{"compound": "α-cristobalite SiO2(101) with 4.9 single silanols per nm²", "system": "band of the Si-O stretch of OH bonded to Hf and Si (mixed with the C-C stretch of CH3 bonded to C; one mode per cell) at the reacting site after the step O-H* + Hf(OiPr)4 → O-Hf(OiPr)3* + iPrOH, 1.6 nm² cell", "method": "rev-vdW-DF2", "remark": "the product may have lower forms", "⟨d⟩ of the stretching bonds [Å]": 1.673}